Simulation summary

tetragonal Ti₃NbRu₃Co (P4mm) by r²SCAN => density 8.569 g/cm³, mean distance to the nearest neighbour 2.644 Å, lattice constant a 3.065 Å, lattice constant c 12.35 Å, mean distance from the Nb site to its 14 nearest neighbours 2.864 Å
rhombohedral InCdSb (R3m) by r²SCAN => density 6.830 g/cm³, mean distance to the nearest neighbour 3.012 Å, lattice constant a 4.498 Å, lattice constant c 29.06 Å, mean distance from the Cd site to its 6 nearest neighbours 3.062 Å
VFeCoNi (Pmmm) by GGA-PBEsol (remark: doubtful) => density 8.668 g/cm³, mean distance to the nearest neighbour 2.468 Å, lattice constant a 3.464 Å, lattice constant b 3.517 Å, lattice constant c 3.529 Å, mean distance from the Ni site to its 12 nearest neighbours 2.477 Å
cubic NbCu₇ (Fm3̄m), (001) in-plane biaxial strain of +0.8% by GGA-PBEsol => density 8.949 g/cm³, mean distance to the nearest neighbour 2.595 Å, shortest distance from Cu to its first shell of neighbours 2.595 Å, longest distance from Cu to its first shell of neighbours 2.620 Å, strain normal to the (001) plane -1.137 %
tetragonal Ag₄Mg₅Al (P4/mmm) by GGA-PBEsol => density 5.341 g/cm³, mean distance to the nearest neighbour 2.862 Å
Sc3Ga2Al2N7 (R3m) by HSE => density 5.131 g/cm³, mean distance to the nearest neighbour 2.127 Å, lattice constant a 3.039 Å, lattice constant c 51.74 Å, mean distance from the Ga site to its 6 nearest neighbours 2.130 Å
cubic ZnTiCl₆ (Fm3̄m) by GGA-PBEsol => density 2.528 g/cm³, mean distance to the nearest neighbour 2.340 Å, lattice constant a 9.496 Å, mean distance from the Cl site to its 2 nearest neighbours 2.374 Å
Cu2Ga2SSe3 (P1) by r²SCAN => density 5.295 g/cm³, mean distance to the nearest neighbour 2.345 Å, lattice constant a 6.730 Å, lattice constant b 6.730 Å, lattice constant c 7.834 Å, mean distance from the Ga site to its 4 nearest neighbours 2.398 Å
trigonal In₂AlSbAs₂ (P3̄m1) by r²SCAN => density 6.347 g/cm³, mean distance to the nearest neighbour 2.791 Å, lattice constant a 3.950 Å, lattice constant c 10.23 Å, mean distance from the Sb site to its 6 nearest neighbours 3.061 Å
monoclinic Pd₂PtGa₂ (C2) by r²SCAN => density 11.69 g/cm³, mean distance to the nearest neighbour 2.468 Å, lattice constant a 8.340 Å, lattice constant b 7.024 Å, lattice constant c 5.452 Å, β of the conventional cell 103.1 °
tetragonal ZrHf₂N (P4/nmm) by GGA-PBEsol => density 11.36 g/cm³, mean distance to the nearest neighbour 2.426 Å, lattice constant a 3.222 Å, lattice constant c 13.02 Å, mean distance from the Hf site to its first shell of neighbours 3.002 Å
monoclinic NaTiPO₅ (C2/c) by HSE => density 3.356 g/cm³, mean distance to the nearest neighbour 1.698 Å, lattice constant a 6.654 Å, lattice constant b 8.498 Å, lattice constant c 7.025 Å, β of the conventional cell 115.0 °